Sn₂SiGe₃ in Pmm2, orthorhombic, N_{Ge} (next to 2 Ge and 2 Si), 1 of 12 replaced / DFT-PBEsol (remark: doubtful) / substitution energy: 1.33 eV
Mg2AgInTe4 in I-42m, Ge substituting for In, 1 in 4 / PBEsol+D3(BJ) (remark: doubtful: it includes the strain energy of another functional's geometry) / substitution energy: 1.18 eV
Nb₂TiSiC₄ in P3m1, trigonal, Bi_{Nb} (site 2 of 2), 1 of 8 replaced / DFT-PBEsol / substitution energy: 3.64 eV
MnFeAs in F-43m, cubic, Mo_{Mn}, 1 of 8 replaced / DFT-r2SCAN (remark: doubtful) / substitution energy: -0.53 eV